Computed values

HSE06 hybrid DFT run on hexagonal Sc2NS(11-20) [P6_3/mmc], 8.3 Å thick film finished: work function φ = 2.69 eV
PBEsol+D3(BJ) run on hexagonal Bi(0001) [P6_3/mmc], 10.4 Å thick film finished: work function φ = 3.84 eV [measured: Bi (R-3m): work function 4.32 eV (approximate, photoelectric threshold)]
DFT (PBEsol) run on orthorhombic PtLa2As(001) [Cmcm], 8.7 Å thick film finished: work function φ = 3.06 eV
r²SCAN+SOC run on TaPt5 [C2/m], (010) surface, 7.8 Å film finished: work function φ = 5.21 eV
vdW-DF-cx run on cubic AlCoIrHf(110) [F-43m], 6.5 Å thick film finished: work function φ = 4.24 eV
DFT (PBEsol) run on Ti4N5 [I4/m], (100) surface, 9.9 Å film finished: work function φ = 3.46 eV
r2SCAN meta-GGA run on hexagonal BiIn(11-20) [P-6m2], 12.0 Å thick film finished: work function φ = 3.87 eV
optPBE-vdW run on monoclinic LaN2(010) [C2/c], 8.2 Å thick film finished: work function φ = 2.70 eV
HSE06 hybrid DFT run on monoclinic Mo2V7(100) [C2/m], 9.0 Å thick film finished: work function φ = 3.76 eV
r²SCAN-L run on tetragonal Ga3PtBa(100) [I4mm], 13.4 Å thick film finished: work function φ = 3.40 eV
HSE06 hybrid DFT run on Nb2CSSe, neutral S vacancy in a sheet, 35-atom cell (remark: doubtful) finished: work function φ = 5.19 eV
HSE06 hybrid DFT run on tetragonal Ni2MnSc3(110) [P4/mmm], 8.8 Å thick film finished: work function φ = 3.50 eV
DFT (PBEsol) run on Y3NiIn3Sn2 [P-62m], (10-10) surface, 13.0 Å film finished: work function φ = 3.54 eV
r2SCAN meta-GGA run on tetragonal PtRh3(100) [I4/mmm], 3.8 Å thick film finished: work function φ = 5.39 eV
HSE06 hybrid DFT run on MoV2Ti, (110)-oriented slab, approximately 9 Å thick, with Hf on the outermost Ti sites finished: work function φ = 4.45 eV
r2SCAN meta-GGA run on monoclinic Mo3Ti4(001) [C2/m], 10.4 Å thick film finished: work function φ = 3.81 eV
HSE06 hybrid DFT run on tetragonal Al5Co3Ru2(110) [P4/mmm], 8.2 Å thick film finished: work function φ = 4.68 eV
r2SCAN meta-GGA run on TiIn, (001) film, about 10 Å thick ({10-10} on the underlying hexagonal axes), with Ga for the outermost In (remark: doubtful) finished: work function φ = 4.54 eV
r²SCAN+SOC run on CaYPt2 [Amm2], (010) surface, 9.6 Å film finished: work function φ = 3.44 eV
DFT (PBEsol) run on tetragonal AlIn2Sc5(100) [I4/mmm], 11.1 Å thick film finished: work function φ = 3.59 eV
DFT (PBEsol) run on rutile-type RuO2(100), 6.7 Å thick film finished: work function φ = 5.65 eV [measured: RuO2 (P42/mnm): work function 5.1 eV]
DFT-LDA run on PtPd8Sn2 [Immm], (001) surface, 11.8 Å film finished: work function φ = 5.05 eV
r2SCAN meta-GGA run on tetragonal V2Ti2HfN5(110) [I4/mmm], 4.2 Å thick film finished: work function φ = 2.56 eV
HSE06 hybrid DFT run on rhombohedral Ir3Hf2Y2(10-11) [R-3m], 7.8 Å thick film finished: work function φ = 3.04 eV